DFT results

| formula | space group | case | theory | remark | result |
|---|---|---|---|---|---|
| gaseous GaH3(SMe2) | - | name: (dimethyl sulfide)trihydridogallium | ωB97M-V//ωB97X-D3(BJ) | - | sulfur 3p content of the orbital vacated by vertical electron removal 62 %; hydrogen 1s content of the orbital vacated by vertical electron removal 25 %; gallium 4p content of the orbital vacated by vertical electron removal 8 %; RMS radius of the vertically ionized orbital 1.9 Å |
| amorphous In-Ga-Zn oxide (In:Ga:Zn = 3:2:1) | - | In atom (neighbours O at 2.06, 2.17, 2.22, 2.24 and 2.40 Å; H at 1.80 Å; nearest metal Ga at 3.20 Å; 1.8 Å from the defect) at an O vacancy holding one H (charge +1; as H on metal; the missing O was bonded to 2 In and 2 Ga; nearest metals In at 2.0 Å, Ga at 2.3 Å, In at 2.3 Å, Ga at 2.4 Å and In at 2.9 Å) | HSE06 on r²SCAN geometries | such values missed their lab check, which had only other elements; a learned potential made the glass | C_Q(¹¹⁵In) -352 MHz; EFG tensor asymmetry 0.88 |
| H interstitial in amorphous In-Ga-Zn-O (In:Ga:Zn = 1:2:1) | - | q = -1, H–Ga = 1.60 Å, H–In = 2.08 Å, nearest O at 2.51 Å from H | r2SCAN | a learned potential made the glass; this method's wavenumbers just missed their lab check | highest-frequency H vibrational mode (harmonic) 1808 cm⁻¹; Bader charge of H -0.43 e |
| AlH3(NEtMe2) adsorbed on bare Cu(111) | - | non-dissociative adsorption, θ = 1.14 nm⁻² | vdW-DF2 | at best metastable, as a reacted form is lower in r2SCAN+rVV10 | shortest H-Cu bond length between adsorbate and surface 1.73 Å |
| Cu₂O(100) with 5.6 bridging OH/nm² (model of native copper oxide) | - | reaction Ru(EtCp)(NC4H4) → C11H12NRu* + H* (by C-H scission; Ru(EtCp)(NC4H4) = (ethylcyclopentadienyl)(pyrrolyl)ruthenium), 1.43 nm² supercell, gas pressure 10 Pa | transition-state theory on HSE06-D3(BJ)//r²SCAN+rVV10 | r2SCAN+rVV10 missed its lab check on sticking probabilities; with estimated vibrations | log10(k/s⁻¹) from the adsorbed state at 250 °C -3.1 |
| native oxide of tungsten, modeled as amorphous WO₃ with 4.1 OH per nm² | - | reaction O-[C4H13NSi]* + HfCl4 → O-HfCl3* + [C4H13NSi]Cl at a full inhibitor layer of bis(dimethylamino)dimethylsilane (bound by SiMe2(NMe2)2 + 2 H* → SiC4H13N* + C2H7N; 2.0 per nm²), less one molecule per cell,, 1.46 nm² supercell, gas pressure 10 Pa | transition-state theory on rev-vdW-DF2//r²SCAN+rVV10 | not checked against measurements; an upper limit; assumes that the by-product leaves freely; one patch of a glass that a learned potential made; the final products' energy is unknown; the product isn't quite the equation's; with estimated vibrations | log10 of the net rate per site in s⁻¹ at 150 °C, ignoring competing reactions -24.8; log10 of the net rate per site in s⁻¹ at 250 °C, ignoring competing reactions -17.6; log10 of the net rate per site in s⁻¹ at 350 °C, ignoring competing reactions -12.8 |
| InGaZnO₄ with an amorphous structure | - | H atom (of a hydroxyl; nearest O at 0.984 and 1.71 Å; its O has Ga at 1.96 Å (which has 4 O), Zn at 2.16 Å (4 O), Ga at 2.17 Å (5 O)) at interstitial H (charge -1; as a hydroxyl; nearest metals Zn at 2.3 Å, Ga at 2.3 Å, Ga at 2.5 Å, Ga at 2.6 Å and Zn at 2.9 Å) | LAK on r²SCAN geometries | such values missed their lab check, which had only other elements; a learned potential made the glass; it may ionize in a larger cell; metals trap two of the electrons, and in HSE06 such forms are almost never as stable as charge +1 | ²H C_Q 0.232 MHz; EFG tensor asymmetry 0.02 |
| OH(ads) on Ti₅Si₃(0001) with Si/Ti termination | - | - | r²SCAN+rVV10//rev-vdW-DF2 | the same calculation in rev-vdW-DF2 missed its lab check; run without spin, with rev-vdW-DF2's change with spin added; the program warned about an electronic state | reaction energy of formation from gaseous H₂O and gaseous H₂ -2.50 eV |
| amorphous GaZnO_x (Ga/Zn = 1/2) | - | Zn atom (bonded to 4 O; 3.85 Å from the defect) at an O vacancy holding one H (charge -1; as H on metal; the missing O was bonded to 4 Zn; nearest metals Zn at 1.6 Å, Zn at 1.8 Å, Zn at 1.9 Å, Zn at 2.1 Å and Zn at 2.9 Å) | HSE06 on r²SCAN geometries | such values missed their lab check; a learned potential made the glass; it may ionize in a larger cell; metals trap two of the electrons, and in HSE06 such forms are almost never as stable as charge +1 | ⁶⁷Zn NMR quadrupolar coupling parameter C_Q 31.5 MHz |
| vapor-phase elimination of atomic Cl from OsO₂Cl₂ to give OsO₂Cl | - | - | ωB97M-V//ωB97X-D3(BJ) | not checked against measurements | BDE(0 K) 2.45 eV |
| fourth transition state in the aqueous cleavage of the Si-N bond of Si(OH)3-NHSiF3 (a cluster model of silicon nitride) by HF2⁻ | - | 3 further explicit waters, etchant at 1 mol/L, associative path; at this point: Si-N breaks | B3LYP-D4/C-PCM | - | Si–N distance to the leaving group 2.289 Å; magnitude of the imaginary frequency ν‡ 98 cm⁻¹ |
| am-SiO₂ with a surface OH concentration of 4.1 per nm² | - | O atom (in C4H10OSi; bonded to C and Si; accepting an H bond from O) of the adsorbed product of the step O-H* + O-Si(nPr)(OMe)2* → (O)2Si(nPr)(OMe)* + MeOH (earlier: Si(nPr)(OMe)3 binds at O-H and loses OMe as MeOH), adsorption density 0.69 nm⁻² | HSE06 ΔSCF on r²SCAN+rVV10 geometries | its lab check passed, but had no case like this; one small patch, and a learned potential made the glass; the surface is metastable, as it has a lower form; the product may have lower forms | binding energy E_b of the oxygen 1s level with respect to the vacuum level of the surface without adsorbates (calibrated to one measured line) 538.45 eV; O 1s chemical shift referenced to the substrate's own O 1s line 0.28 eV |
| zinc-blende AlAs | F-43m | interstitial Cl, in the growth that favours it most, with chemical potentials relative to the elements of -1.96 eV for Cl | r²SCAN with HSE06 band edges | a lower state may be missing; not checked against measurements | formation energy (charge +1, Fermi level at VBM) 2.33 eV; formation energy (charge 0, Fermi level at VBM) 4.26 eV; formation energy (charge -1, Fermi level at VBM) 4.56 eV; defect formation enthalpy with the Fermi energy at midgap 3.38 eV |
| Si(111) with one Cl on each top Si atom | - | etch step (*Si)SiCl3 → *SiCl + SiCl2(g) (SiCl2 leaving; once the site has reacted with 2 HCl), 1.15 nm² surface cell | HSE06-D3(BJ)//r²SCAN+rVV10 | r2SCAN+rVV10 missed its lab check on desorption; includes the strain of a crowded layer | energy of reaction with the products at infinite separation 0.55 eV; E_des of the gaseous product 0.42 eV |
| HfO2 | Pca21 | interstitial H next to interstitial H, charge +1, spin 1/2, about C1 symmetry, nucleus: O with 1 H at 1.04 Å and 3 Hf at 2.11 to 2.32 Å, 1.04 Å from the atom with the most spin | HSE06 | this charge is never the stable one; the electron may be partly the host's own | isotropic ¹⁷O HFCC -109 MHz; ¹⁷O anisotropic hfi parameter (A∥ − a)/2 -15.7 MHz; ¹⁷O quadrupole coupling constant -5.43 MHz; asymmetry parameter of the electric-field-gradient (EFG) tensor 0.27; net unpaired spin inside the atomic Voronoi polyhedron 0.099 electrons; site-projected net spin of s character (PAW sphere) 0.012 electrons |
| cubic Y₂O₃ | - | Si replacing Y (Si_{Y}), charge -1, C1 symmetry, local vibrational mode: the 3rd highest of 3 | PBEsol at r²SCAN's lattice | its lab check passed, but had no case like this | harmonic vibrational frequency 671 cm⁻¹ |